[rev-vdW-DF2] solid Pb(C13H22NS2)2 (C13H22NS2 has SMILES S=C([S-])N(C1CCCCC1)C1CCCCC1), molecular crystal, space group P21/c, 4 formula units per primitive cell: mean Pb-S bond length = 2.799 Å, shortest intermolecular S-H contact = 2.65 Å, shortest intermolecular H-H contact = 2.02 Å, shortest intermolecular C-H contact = 2.70 Å, shortest intermolecular Pb-S contact = 3.71 Å